{"compound": "Ca3TaNb3N8", "space_group": "R-3m", "method": "DFT-r2SCAN", "Ta 5d PDOS per atom integrated over occupied states": 2.7, "barycentre of the filled part of the Ta 5d band referenced to the Fermi energy [eV]": -5.15, "Nb 4d PDOS per atom integrated over occupied states": 3.0, "barycentre of the filled part of the Nb 4d band referenced to the Fermi energy [eV]": -4.70, "N 2p PDOS per atom integrated over occupied states": 4.3, "barycentre of the filled part of the N 2p band referenced to the Fermi energy [eV]": -4.16}
{"compound": "HfCrPtO₆", "space_group": "P4₂nm", "method": "DFT-r2SCAN", "Pt 5d PDOS per atom integrated over occupied states": 7.5, "occupied Pt 5d band centre relative to the VBM [eV]": -4.29, "Cr 3d PDOS per atom integrated over occupied states": 4.0, "occupied Cr 3d band centre relative to the VBM [eV]": -3.16, "Hf 5d PDOS per atom integrated over occupied states": 1.6, "occupied Hf 5d band centre relative to the VBM [eV]": -4.59}
{"compound": "NaBa2AcTe4", "space_group": "P2/m", "method": "r2SCAN+rVV10", "Ba 5p PDOS per atom integrated over occupied states": 6.0, "occupied Ba 5p band centre relative to the VBM [eV]": -12.72, "Ac 6d PDOS per atom integrated over occupied states": 1.9, "Ac 5f PDOS per atom integrated over occupied states": 0.4, "occupied Ac 5f band centre relative to the VBM [eV]": -1.92, "Te 5s PDOS per atom integrated over occupied states": 1.8}
{"compound": "Tl2CuI2F2", "space_group": "P-1", "method": "r2SCAN+U+rVV10", "Tl 6s PDOS per atom integrated over occupied states": 1.9, "occupied Tl 6s band centre relative to the VBM [eV]": -3.50, "Tl 6p PDOS per atom integrated over occupied states": 0.7, "occupied Tl 6p band centre relative to the VBM [eV]": -3.12, "Cu 3d PDOS per atom integrated over occupied states": 9.3, "occupied Cu 3d band centre relative to the VBM [eV]": -4.10}
{"compound": "C₁₁H₁₈O₄", "space_group": "P1̄", "method": "r2SCAN+rVV10", "C 2p PDOS per atom integrated over occupied states": 2.8, "occupied C 2p band centre relative to the VBM [eV]": -4.18, "H 1s PDOS per atom integrated over occupied states": 0.7, "occupied H 1s band centre relative to the VBM [eV]": -4.31, "O 2p PDOS per atom integrated over occupied states": 4.5, "occupied O 2p band centre relative to the VBM [eV]": -3.20}
{"compound": "NbYSrBaO₆", "space_group": "P222", "method": "DFT-r2SCAN", "O 2p PDOS per atom integrated over occupied states": 5.1, "occupied O 2p band centre relative to the VBM [eV]": -1.66}
{"compound": "Mn₂LaBaO₅", "space_group": "P4/mmm", "method": "r2SCAN+U", "Mn 3d PDOS per atom integrated over occupied states": 5.1, "barycentre of the filled part of the Mn 3d band referenced to the Fermi energy [eV]": -3.86, "O 2p PDOS per atom integrated over occupied states": 5.1, "barycentre of the filled part of the O 2p band referenced to the Fermi energy [eV]": -3.72}
{"compound": "Heusler TiFe₂Ge", "method": "DFT-r2SCAN", "Ge 4p PDOS per atom integrated over occupied states": 3.2, "occupied Ge 4p band centre relative to the VBM [eV]": -4.67}
{"compound": "Pt2AgGa2", "space_group": "P4/mbm", "method": "DFT-r2SCAN", "Pt 5d PDOS per atom integrated over occupied states": 9.0, "barycentre of the filled part of the Pt 5d band referenced to the Fermi energy [eV]": -4.16, "Ag 4d PDOS per atom integrated over occupied states": 9.8, "barycentre of the filled part of the Ag 4d band referenced to the Fermi energy [eV]": -5.00, "Ga 4s PDOS per atom integrated over occupied states": 1.1, "barycentre of the filled part of the Ga 4s band referenced to the Fermi energy [eV]": -7.96}
{"compound": "GaCu₅Y₆", "space_group": "Cmmm", "method": "DFT-r2SCAN", "Y 4d PDOS per atom integrated over occupied states": 2.2, "barycentre of the filled part of the Y 4d band referenced to the Fermi energy [eV]": -2.05, "Cu 3d PDOS per atom integrated over occupied states": 9.7, "barycentre of the filled part of the Cu 3d band referenced to the Fermi energy [eV]": -3.17, "Ga 4s PDOS per atom integrated over occupied states": 1.2, "barycentre of the filled part of the Ga 4s band referenced to the Fermi energy [eV]": -6.49}
{"compound": "GaCa₅", "space_group": "P4/mmm", "method": "DFT-r2SCAN", "Ga 4s PDOS per atom integrated over occupied states": 1.7, "barycentre of the filled part of the Ga 4s band referenced to the Fermi energy [eV]": -5.73, "Ga 4p PDOS per atom integrated over occupied states": 3.1, "barycentre of the filled part of the Ga 4p band referenced to the Fermi energy [eV]": -1.33}
{"compound": "ordered Sr₂NBr₀.₈Cl₀.₂", "space_group": "R3̄m", "method": "DFT-r2SCAN", "N 2p PDOS per atom integrated over occupied states": 4.9, "occupied N 2p band centre relative to the VBM [eV]": -0.31, "Br 4p PDOS per atom integrated over occupied states": 5.7, "occupied Br 4p band centre relative to the VBM [eV]": -4.17, "Cl 3p PDOS per atom integrated over occupied states": 5.8, "occupied Cl 3p band centre relative to the VBM [eV]": -4.88}
{"compound": "Mg2Ir5PtB2", "space_group": "P4/mbm", "method": "DFT-r2SCAN", "Ir 5d PDOS per atom integrated over occupied states": 8.1, "barycentre of the filled part of the Ir 5d band referenced to the Fermi energy [eV]": -3.35, "Pt 5d PDOS per atom integrated over occupied states": 8.8, "barycentre of the filled part of the Pt 5d band referenced to the Fermi energy [eV]": -3.79, "B 2p PDOS per atom integrated over occupied states": 2.6, "barycentre of the filled part of the B 2p band referenced to the Fermi energy [eV]": -5.47}
{"compound": "PtPdNi₁₄", "space_group": "Amm2", "method": "DFT-r2SCAN", "Ni 3d PDOS per atom integrated over occupied states": 8.8, "barycentre of the filled part of the Ni 3d band referenced to the Fermi energy [eV]": -2.27, "Pd 4d PDOS per atom integrated over occupied states": 9.3, "barycentre of the filled part of the Pd 4d band referenced to the Fermi energy [eV]": -3.88, "Pt 5d PDOS per atom integrated over occupied states": 9.0, "barycentre of the filled part of the Pt 5d band referenced to the Fermi energy [eV]": -4.18}
{"compound": "Ni8Zn", "space_group": "I4/mmm", "method": "DFT-r2SCAN", "Ni 3d PDOS per atom integrated over occupied states": 8.8, "barycentre of the filled part of the Ni 3d band referenced to the Fermi energy [eV]": -2.15, "Zn 3d PDOS per atom integrated over occupied states": 10, "barycentre of the filled part of the Zn 3d band referenced to the Fermi energy [eV]": -7.40}
{"compound": "Ta₃LaSr₂O₁₁", "space_group": "Immm", "method": "DFT-r2SCAN", "La 5d PDOS per atom integrated over occupied states": 1.0, "occupied La 5d band centre relative to the VBM [eV]": -2.77, "La 4f PDOS per atom integrated over occupied states": 0.2, "occupied La 4f band centre relative to the VBM [eV]": -1.63, "Ta 5d PDOS per atom integrated over occupied states": 2.3, "occupied Ta 5d band centre relative to the VBM [eV]": -3.60}
{"compound": "BiRe3O12", "space_group": "R3c", "method": "DFT-r2SCAN", "O 2p PDOS per atom integrated over occupied states": 4.7, "occupied O 2p band centre relative to the VBM [eV]": -2.12}
{"compound": "La2Ru2In", "space_group": "C2/c", "method": "DFT-r2SCAN", "La 5d PDOS per atom integrated over occupied states": 2.1, "barycentre of the filled part of the La 5d band referenced to the Fermi energy [eV]": -2.05, "La 4f PDOS per atom integrated over occupied states": 0.3, "barycentre of the filled part of the La 4f band referenced to the Fermi energy [eV]": -1.47, "Ru 4d PDOS per atom integrated over occupied states": 7.4, "barycentre of the filled part of the Ru 4d band referenced to the Fermi energy [eV]": -1.85}
{"compound": "IrGeAs", "space_group": "P21/c", "method": "DFT-r2SCAN", "Ir 5d PDOS per atom integrated over occupied states": 7.9, "barycentre of the filled part of the Ir 5d band referenced to the Fermi energy [eV]": -3.39, "Ge 4s PDOS per atom integrated over occupied states": 1.5, "barycentre of the filled part of the Ge 4s band referenced to the Fermi energy [eV]": -8.49, "Ge 4p PDOS per atom integrated over occupied states": 2.6, "barycentre of the filled part of the Ge 4p band referenced to the Fermi energy [eV]": -3.72}
{"compound": "GaIr₄Mn₃", "space_group": "Pmmm", "method": "DFT-r2SCAN", "Mn 3d PDOS per atom integrated over occupied states": 5.5, "barycentre of the filled part of the Mn 3d band referenced to the Fermi energy [eV]": -2.93, "Ir 5d PDOS per atom integrated over occupied states": 8.1, "barycentre of the filled part of the Ir 5d band referenced to the Fermi energy [eV]": -3.19, "Ga 4s PDOS per atom integrated over occupied states": 1.1, "barycentre of the filled part of the Ga 4s band referenced to the Fermi energy [eV]": -8.08}
{"compound": "FeMn₃", "space_group": "Pmmm", "method": "DFT-r2SCAN", "Mn 3d PDOS per atom integrated over occupied states": 5.7, "barycentre of the filled part of the Mn 3d band referenced to the Fermi energy [eV]": -2.93, "Fe 3d PDOS per atom integrated over occupied states": 6.8, "barycentre of the filled part of the Fe 3d band referenced to the Fermi energy [eV]": -2.16}
{"compound": "In₂Au₉Sr₃", "space_group": "Immm", "method": "DFT-r2SCAN", "Au 5d PDOS per atom integrated over occupied states": 9.8, "barycentre of the filled part of the Au 5d band referenced to the Fermi energy [eV]": -4.42, "In 5s PDOS per atom integrated over occupied states": 1.5, "barycentre of the filled part of the In 5s band referenced to the Fermi energy [eV]": -5.52, "In 5p PDOS per atom integrated over occupied states": 2.4, "barycentre of the filled part of the In 5p band referenced to the Fermi energy [eV]": -3.43}
{"compound": "Zn₂₀Ru₂Y", "space_group": "Fd3̄m", "method": "DFT-r2SCAN", "Y 4d PDOS per atom integrated over occupied states": 3.4, "barycentre of the filled part of the Y 4d band referenced to the Fermi energy [eV]": -1.78, "Ru 4d PDOS per atom integrated over occupied states": 8.1, "barycentre of the filled part of the Ru 4d band referenced to the Fermi energy [eV]": -2.23, "Zn 3d PDOS per atom integrated over occupied states": 10, "barycentre of the filled part of the Zn 3d band referenced to the Fermi energy [eV]": -7.34}
{"compound": "PaPbLiS₄", "space_group": "Imma", "method": "r2SCAN+rVV10", "S 3p PDOS per atom integrated over occupied states": 4.5, "occupied S 3p band centre relative to the VBM [eV]": -2.12}
{"compound": "ScGa2Ge", "space_group": "P4/mmm", "method": "DFT-r2SCAN", "Sc 3d PDOS per atom integrated over occupied states": 2.1, "barycentre of the filled part of the Sc 3d band referenced to the Fermi energy [eV]": -2.58, "Ga 4s PDOS per atom integrated over occupied states": 1.2, "barycentre of the filled part of the Ga 4s band referenced to the Fermi energy [eV]": -6.33, "Ga 4p PDOS per atom integrated over occupied states": 2.0, "barycentre of the filled part of the Ga 4p band referenced to the Fermi energy [eV]": -4.15}
{"compound": "PaNaKTe₃", "space_group": "P2₁/m", "method": "r2SCAN+rVV10", "K 3p PDOS per atom integrated over occupied states": 6.0, "occupied K 3p band centre relative to the VBM [eV]": -14.25, "Pa 6d PDOS per atom integrated over occupied states": 2.5, "Pa 5f PDOS per atom integrated over occupied states": 1.8, "occupied Pa 5f band centre relative to the VBM [eV]": -0.68, "Te 5s PDOS per atom integrated over occupied states": 1.7}
{"compound": "Y₃LuO₆", "space_group": "C2", "method": "DFT-r2SCAN", "O 2p PDOS per atom integrated over occupied states": 4.9, "occupied O 2p band centre relative to the VBM [eV]": -1.59}
{"compound": "C₉H₇FO₄", "space_group": "P1̄", "method": "r2SCAN+rVV10", "C 2p PDOS per atom integrated over occupied states": 2.5, "occupied C 2p band centre relative to the VBM [eV]": -4.58, "H 1s PDOS per atom integrated over occupied states": 0.6, "occupied H 1s band centre relative to the VBM [eV]": -5.17, "O 2p PDOS per atom integrated over occupied states": 4.5, "occupied O 2p band centre relative to the VBM [eV]": -3.47}
{"compound": "Pu₂YNa₃Se₆", "space_group": "C2/m", "method": "r2SCAN+rVV10", "Y 4d PDOS per atom integrated over occupied states": 1.7, "Pu 6d PDOS per atom integrated over occupied states": 2.1, "Pu 5f PDOS per atom integrated over occupied states": 5.3, "occupied Pu 5f band centre relative to the VBM [eV]": -0.84, "Se 4p PDOS per atom integrated over occupied states": 4.7, "occupied Se 4p band centre relative to the VBM [eV]": -2.69}
{"compound": "RhGd₂LiO₆", "space_group": "P2₁/c", "method": "DFT-r2SCAN", "O 2p PDOS per atom integrated over occupied states": 4.9, "barycentre of the filled part of the O 2p band referenced to the Fermi energy [eV]": -2.94}
{"compound": "Fe₄GdSrC₄", "space_group": "P4/mmm", "method": "DFT-r2SCAN", "Gd 5d PDOS per atom integrated over occupied states": 2.1, "Gd 4f PDOS per atom integrated over occupied states": 7.1, "barycentre of the filled part of the Gd 4f band referenced to the Fermi energy [eV]": -5.27, "Fe 3d PDOS per atom integrated over occupied states": 6.8, "barycentre of the filled part of the Fe 3d band referenced to the Fermi energy [eV]": -2.52, "C 2p PDOS per atom integrated over occupied states": 3.4}
{"compound": "SnInF₃", "space_group": "P2₁/m", "method": "r2SCAN+rVV10", "Sn 5p PDOS per atom integrated over occupied states": 1.0, "occupied Sn 5p band centre relative to the VBM [eV]": -4.69, "F 2p PDOS per atom integrated over occupied states": 5.6, "occupied F 2p band centre relative to the VBM [eV]": -5.32}